Simulation summary

| formula | space group | case | theory | remark | result |
|---|---|---|---|---|---|
| F₆LiSrZn | P312, No. 149 | (0001) biaxial strain, ε_∥ = +1.5%, ε_⊥ = 0 | HSE06 | - | softest optical mode frequency at q = 0 (negative if unstable) -372.1 cm⁻¹ |
| Ti2Mo2C3 | I4/mmm | - | LAK | doubtful: it includes the strain energy of another functional's geometry | ΔH_f -0.39 eV/atom |
| Ag₂Cu₃ | C2/m, No. 12 | - | MACE-MPA-0 (machine-learned potential) | - | ΔH_f 0.10 eV/atom |
| Hf2CrMn3 | R-3m | +0.75% uniaxial strain along [1-100] | MACE-MPA-0 (machine-learned potential) | - | softest optical mode frequency at q = 0 (negative if unstable) 128.5 cm⁻¹ |
| A15 trivanadium silicide | - | - | r2SCAN | without LO-TO splitting | highest-frequency Γ mode without LO–TO splitting 351 cm⁻¹ |
| C₄CuGaN₄ | P4̄3m, No. 215 | uniaxially strained by -0.75% along [111] | HSE06+BSE | - | binding energy of the lowest Q = 0 exciton 1.704 eV; optical gap (lowest bright exciton) 3.164 eV; 589 nm refractive index with excitonic contributions included 1.884 |
| Pd₃Si₂Ta | P4/mmm, No. 123 | - | PET-MAD-S 1.6 (machine-learned potential) | - | volume per atom 14.5 Å3/atom |
| Mg₂Si₂Y | P4/mmm, No. 123 | +0.8% (001) biaxial strain | HSE06 | without LO-TO splitting | highest-frequency Γ mode without LO–TO splitting 482 cm⁻¹ |
| CsH₄KN₂ | Pm, No. 6 | - | HSE06 | - | calculated band gap 3.19 eV |
| Ag2GaScS4 | I-4 | - | HSE06 | doubtful | electron band mass 0.86 m0 |
| RbSbSn | R3m, No. 160 | - | HSE06 | - | calculated band gap 0.73 eV |
| CdCu₂Mg | Fm3̄m, No. 225 | - | MS2 | - | volume per atom 15.1 Å3/atom |
| Ag6Si | C2/m | - | PBEsol | - | bulk modulus B 117 GPa |
| Ag₂GeHgS₃Se | Cm, No. 8 | - | HLE16 | - | calculated band gap 1.10 eV |
| AlCu₂Mn Heusler alloy | Fm3̄m, No. 225 | - | r2SCAN | - | softest optical mode frequency at q = 0 (negative if unstable) 149.6 cm⁻¹ |
| Ga₂Ir₃Zr₂ | R3̄m, No. 166 | - | optB88-vdW | - | DOS within ~0.2 eV of E_F 0.322 states/eV per atom |